Calculated properties

When an O atom (of a hydroxyl; neighbours In at 2.20 Å (which has 6 O), In at 2.22 Å (6 O); H at 0.974 Å; 0.97 Å from the defect) at interstitial H (charge +1; as a hydroxyl; nearest metals Ga at 2.6 Å, In at 2.7 Å, In at 2.7 Å, Zn at 3.2 Å and Ga at 3.2 Å) in amorphous multicomponent oxide with In, Ga and Zn cations in a mole ratio of 2:3:1 (broadened by 1 eV, energy scale aligned to the experimental peak of ZnO) is calculated with r2SCAN with half a core hole (remark: not checked against measurements; a learned potential made the glass; includes a lasting rearrangement of the glass), the X-ray absorption cross-section σ at O K-edge peak 1 of 2 is 0.74 Mb and the O K-edge XAS peak cross-section (peak 2 of 2) is 1.27 Mb.

We ran r2SCAN + Kubo-Greenwood on PBEsol geometries on randomly placed Ni atoms on Ru sites in Ru (P63/mmc) (3.1 per 100 lattice sites, atoms at rest, averaged over directions) and found that its ρ_res is 7.7 μΩ cm and its specific residual resistivity of the defects ρ0/c is 2.5 μΩ cm per % of sites.

We ran PBE0-D3(BJ)//ωB97X-D3(BJ) on the reactant complex of the gas-phase protolysis Ta((CH3)3CN)(N(CH3)2)3 + N2H4 → Ta((CH3)3CN)(N(CH3)2)2(NH2NH) + HN(CH3)2 (spin-zero state) (remark: not checked against measurements) and found that its ΔH(298 K) relative to separated reactants is -44.0 kJ mol⁻¹.

We ran r2SCAN on HSE06 geometries on Ga on C's site in C (Fd-3m) (charge +1, spin 1, about C3v symmetry, nucleus: C with 4 C at 1.53 to 1.54 Å, 2.35 Å from the atom with the most spin, mean of 6 alike) (remark: probably depends on the cell's size) and found that its spin density integrated over the atom's Voronoi cell is 0.034 electrons.

We ran RPBE on rescaled r2SCAN geometries on oxygen trapped by the silicon vacancy in MoSi2 (I4/mmm) (O coordination: 2 Si + 1 Mo) (remark: not checked against measurements) and found that its binding energy of interstitial oxygen to the vacancy excluding ZPE (positive for attraction) is 1.96 eV and its trapping energy of interstitial oxygen at the vacancy (positive if trapping is favourable, including r2SCAN zero-point energy) is 1.99 eV.

When the Al(CH3O)Cl2···CH3OH precursor complex on the gas-phase protolysis pathway to Al(CH3O)2Cl + HCl (spin-zero state) is calculated with PW6B95-D3(BJ)//ωB97X-D3(BJ) (remark: not checked against measurements), the ΔH(298 K) relative to separated reactants is -117.6 kJ mol⁻¹.

We ran RPBE on r2SCAN+rVV10 geometries on an orthorhombic (Pca2_1) Hf0.5Zr0.5O2(111) ferroelectric capacitor with Ru(0001) electrodes at zero bias (6 cation planes thick, ordered alloy, hcp Ru strained to fit the film, abrupt single-domain model, polarization counted from cubic fluorite, with Zr in place of all the outermost cations at its top interface, polarized away from the top interface) (remark: not checked against measurements) and found that its Ez in the film (+z along the out-of-plane polarization) is 1.1 MV/cm.

We ran r2SCAN+rVV10 on the polar o-phase of Hf0.5Zr0.5O2 (Pca2₁) (biaxially strained (-3%) (101) film, single Hf16Zr16O64 SQS, coherent polarization reversal by exchange of the polar and nonpolar spacer layers) (remark: not checked against measurements; probably an upper bound) and found that its polarization switching barrier is 32.7 meV per formula unit.

When Co interstitial in a-Nb2O5 (+2 charge state, Fermi level at the middle of the gap, averaged over supercells using the most stable site in each) is calculated with PBEsol on r2SCAN geometries (remark: not checked against measurements; a learned potential made the glass), the E_sol (ref. bulk Co) is -0.40 eV and the E_sol (ref. free Co atom) is -6.22 eV.

We ran ωB97M-V/SMD//B3LYP-D4 with no outer waters and a literature proton hydration energy on the one-electron reduction of aqueous [NiF(H2O)5]²⁺ to [NiF(H2O)5]⁺ (remark: this method missed its lab check; the method's mean absolute error on like measurements is 0.49 V) and found that its standard-state reduction potential referenced to SHE is 3.20 V.

When a Si atom (in Cl3Si; bonded to 3 Cl, and to N of the surface) of the adsorbed product of the step N-H* + SiCl4 → N-SiCl3* + HCl on NH/TiN(111) (1 ML, bulk-continuation N sites) (at a coverage of 1.08/nm²) is calculated with r2SCAN ΔSCF on r2SCAN+rVV10 geometries (remark: its lab check passed, but had no case like this; an idealized termination; the product may have lower forms), the Si 2p3/2 core-level binding energy relative to EF (calibrated against one experimental peak) is 102.95 eV.

We ran r²SCAN on substitutional Pb on the Al site (Pb(Al)) in Al3GaP4 (P-43m) (ordered phase of the alloy) and found that its Bader charge of the Pb atom in charge state +1 is 0.75 e.

When Te-substituted InSb (F-43m, 6.25% Te occupancy on the Sb site, 9.0×10²⁰ cm⁻³) (ordered neutral dopants, r2SCAN+rVV10 lattice parameters of the pristine host, spin-orbit coupling neglected) is calculated with LAK on r2SCAN geometries (remark: not checked against measurements), the free electrons per dopant is 1.

We ran HSE06 ΔSCF on r2SCAN+rVV10 geometries on a surface O atom (bonded to 2 Hf, and to Ta of the adsorbate; 0.1 Å above the adsorbate-free surface's top heavy atom) beside intact adsorbed TaCl5 on bare (-111) surface of monoclinic HfO2 (at a coverage of 0.76/nm²) (remark: its lab check passed, but had no case like this) and found that its O 1s binding energy (referenced to the vacuum level of the adsorbate-free surface, calibrated to one measured line) is 536.01 eV and its ΔEB(O 1s) relative to the substrate line is 0.52 eV.

We ran RPBE on rescaled r2SCAN geometries on a free-standing [110] NW (diameter 1.21 nm) of Al3Ru2 (I4/mmm) (37 atoms per unit cell, composition Al22Ru15) (remark: functionals differ widely on its moments) and found that its density of states at the Fermi level is 0.526 states/(eV atom).

When a Cl atom (in Cl2HSi; bonded to Si; one of 2 alike) of reacted SiHCl3 (split into Cl2HSi (on O) and Cl (on Al)) on F-terminated amorphous Al2O3 (7.2 F nm⁻²) (at a coverage of 0.90/nm²) is calculated with r2SCAN+rVV10 (remark: one small patch, and a learned potential made the glass; the surface is metastable, as it has a lower form; other products may be lower), the r(Cl-Si) is 2.00 Å and the height along the surface normal, measured from the adsorbate-free slab's topmost heavy atom is 0.3 Å.

When the exchange reaction Ti(CH3)Cl3(g) + AlH(CH3)2(g) → TiH(CH3)Cl2(g) + Al(CH3)2Cl(g) is calculated with collision-limit rate theory on ωB97M-V//ωB97X-D3(BJ) (remark: not checked against measurements; no saddle was found, and the real rate may be far lower), the log10 k∞ at 100 °C (upper limit, k∞ in cm³ molecule⁻¹ s⁻¹) is -10.2, the log10 k∞ at 200 °C (upper limit, k∞ in cm³ molecule⁻¹ s⁻¹) is -9.9, the log10 k∞ at 300 °C (upper limit, k∞ in cm³ molecule⁻¹ s⁻¹) is -9.7 and the log10 k∞ at 400 °C (upper limit, k∞ in cm³ molecule⁻¹ s⁻¹) is -9.6.

We ran HSE06 at r2SCAN's lattice on the Si-Li pair (Si(Zn)–Li(Zn)) in wurtzite OZn (charge +1, Cs symmetry, local vibrational mode: the 2nd highest of 8 found about its light atoms, mainly a stretch of O-Si) (remark: its lab check passed, but had no case like this; further local modes may be missing) and found that its harmonic wavenumber ν̃ is 837 1/cm.

When an O atom (bonded to 1 In and 2 Ga at 1.80 to 2.08 Å) in amorphous In-Ga oxide (In:Ga = 1:2) (defect-free, quenched sample 7) is calculated with LAK on r2SCAN geometries (remark: such values missed their lab check; a learned potential made the glass), the ¹⁷O C_Q is 4.50 MHz.

We ran PBEsol on r2SCAN geometries on substitutional Bi on the Ni site (Bi(Ni)) in NiSi (Pnma) (remark: not checked against measurements) and found that its Bi impurity formation energy, referenced to bulk Bi and bulk Ni is 6.22 eV.

We ran HSE06-D3(BJ)//r2SCAN+rVV10 on the ligand transfer F* + SiHCl(CH3)2 → Cl* + SiHF(CH3)2, which hands Cl to a top Pb atom (originally bonded to 7 F) on (111) face of β-PbF2 (1.35 nm² slab cell) (remark: not checked against measurements; may include a rearrangement of the surface; other bonds change too) and found that its overall reaction energy, separated reactants to separated products is -0.56 eV and its energy change on desorption of the gaseous product is 0.63 eV.

We ran r2SCAN+rVV10 on the ligand transfer Cl* + Al(CH3)3 → CH3* + AlCl(CH3)2, which hands CH3 to a top Co atom (originally bonded to 5 Cl) on CoCl2(10-14) (1.49 nm² cell) and found that its change in zero-point energy from the adsorbed state to the transition state is -0.04 eV, its ZPE correction to the transition-state energy (vs. separated reactants) is -0.02 eV, its zero-point vibrational energy correction to the adsorption energy before reaction is 0.02 eV and its zero-point energy correction to the reaction energy, from separated reactants to separated products is 0.00 eV.

We ran r²SCAN on the Sr-Hf pair (Sr(La)–Hf(La)) in A-La2O3 (net charge -2, at the O lattice position having 4 La atoms 2.37 to 2.45 Å away) (remark: such values missed their lab check, which had only other elements) and found that its ΔEB(La 3d) w.r.t. perfect bulk (initial-state approx., 1 atom, 5.1 Å from defect center) is -0.39 eV and its ΔEB(La 3d) w.r.t. perfect bulk (initial-state approx., 1 atom, 5.4 Å from defect center) is -0.38 eV.

When an ordered monolayer of the alcohol C12H26O (R-OH → RO* + ½ H2, R = dodecyl) on bare Rh(111) is calculated with optB88-vdW on rev-vdW-DF2 geometries (remark: not checked against measurements; a small difference, which magnifies errors), the ΔE_rxn per additional molecule for a coverage change from 4.02 to 4.60 nm⁻² (exothermic if negative) is -1.4 eV and the ΔE_rxn per additional molecule for a coverage change from 4.60 to 5.36 nm⁻² (exothermic if negative) is -0.9 eV.

When an N atom (bonded to 2 C and Hf; one of 4 alike) of intact adsorbed Hf(NEtMe)4 on Si(100)-(2×1), with one OH and one H on each dimer, and every OH on the same side of the row (coverage 0.42 per nm²) is calculated with r2SCAN ΔSCF on r2SCAN+rVV10 geometries (remark: not checked against measurements; the surface is metastable, as it has a lower form; at best metastable, as a reacted form is lower), the change in N 1s binding energy from its value for N bonded to 2 C and one Hf in tetrakis(ethylmethylamido)hafnium(IV) vapour is -0.42 eV, the initial-state N 1s CLS (ref. N bound to 2 C and Hf in TEMAH gas) is 0.40 eV and the final-state contribution to the N 1s core-level shift relative to N bonded to 2 C and Hf in gas-phase Hf(NEtMe)4 is -0.82 eV.

We ran LAK with a full core hole on r2SCAN geometries on an O atom (neighbours In at 2.08 Å (which has 5 O), In at 2.17 Å (5 O), In at 2.18 Å (5 O), In at 2.32 Å (6 O)) in amorphous multicomponent oxide with In, Ga and Zn cations in a mole ratio of 5:1:6 (non-defective cell, melt-quench realization 6, spectrum broadened by 1 eV, photon energies calibrated using the experimental ZnO peak) (remark: not checked against measurements; a learned potential made the glass) and found that its X-ray absorption cross-section σ at O K-edge peak 1 of 3 is 1.04 Mb, its O K-edge XAS peak cross-section (peak 2 of 3) is 0.69 Mb and its oxygen K-edge X-ray absorption cross section at peak 3 of 3 is 0.66 Mb.

When the S-B pair (S(N)–B(Al)) in 2H-AlN (charge 0, spin 1/2, about Cs symmetry, nucleus: Al with 4 N at 1.87 to 1.93 Å, 3.09 Å from the atom with the most spin, mean of 2 alike) is calculated with PBEsol on HSE06 geometries (remark: this charge is never the stable one; the sign means little, as η is near 1), the quadrupole coupling constant CQ(²⁷Al) is 1.78 MHz.

We ran r²SCAN on a Ga atom (bonded to 4 O; to 5 O without the defect; 3.80 Å from the defect) at interstitial H (charge -1; as a hydroxyl; nearest metals Ga at 2.6 Å, Ga at 2.7 Å, Ga at 2.8 Å, Ga at 2.9 Å and Ga at 3.0 Å) in indium gallium oxide (amorphous, 1 In per 5 Ga) (remark: not checked against measurements; a learned potential made the glass; metals trap two of the electrons, and in HSE06 such forms are almost never as stable as charge +1; includes a lasting rearrangement of the glass; without the cell's charged background, about 0.2 eV higher per unit of positive charge; with the core hole its sign may differ) and found that its Ga 1s XPS binding energy shift (initial-state approximation) referenced to the mean of all Ga sites in the defect-free film is 0.47 eV and its initial-state contribution to the Ga 1s binding energy shift, referenced to the same atom with no defect present is 0.00 eV.

When the reaction As(CH3)3(g) → As(CH3)2* + CH3* (dissociative adsorption) at the two atoms of one dimer (bare As and bare As) on clean GaAs(001)-c(4×4)β (the dimer is the middle one of its block, 1.28 nm² cell) is calculated with r2SCAN+rVV10 (remark: the saddle covers only part of the step; the saddle may be that of another motion), the ΔE_ZPE of the intrinsic activation barrier (adsorbed state → TS) is -0.18 eV and the ZPE correction to the transition state energy, referenced to the separated reactants is -0.16 eV.

We ran r²SCAN on an fcc Cu bicrystal with substitutional Ni at its Σ5 (210)[001] symmetric tilt boundary (Ni boundary coverage Γ = 1/(0.14 nm²), extension normal to the boundary at 0 K with the in-plane lattice clamped, bicrystal with 30 sites, least width 3.6 Å and 12 Å between adjacent boundaries, its length with clean boundaries defining zero strain) (remark: the boundary hardly binds this guest, so it's unlikely to reach this coverage) and found that its distance between the Cu–Cu neighbours stretched most by the load at 0% strain is 2.67 Å and its maximum void radius (center to nearest nucleus) at 0% strain is 2.0 Å.

When interstitial Fe in HfSiO4 (I41/amd) (with the pure elements as reservoirs) is calculated with r2SCAN with HSE06 band edges (remark: a lower state may be missing; not checked against measurements), the formation energy with the Fermi level at midgap is 3.91 eV and the most stable charge state with the Fermi level at midgap is 1 e.

We ran r2SCAN+rVV10 on monoclinic (P21/c) ZrO2 with Sc on 12.5% of the cation sites and compensating vacancies on 3.12% of the O sites (clamped to the polar phase's (001) plane at +2% biaxial strain, in its own lowest orientation, one quasi-random Zr28Sc4O62 cell) and found that its effective CN of Sc is 6.1, its mean bond length around Sc is 2.122 Å, its effective CN of Zr is 6.5, its mean bond length around Zr is 2.134 Å, its effective CN of O is 3.4 and its mean bond length around O is 2.134 Å.